Calculated properties

rhombohedral AlGe$_8$ (R-3m, rhombohedral) by r²SCAN -> volume 23 A^3/atom
FePt8 (I4/mmm) by r²SCAN -> volume 15 A^3/atom